| compound | symmetry | method | formation energy [eV per atom] |
|---|---|---|---|
| Al$_2$BaGe$_2$O$_8$ | P-3 | PBEsol+D3 | -2.50 |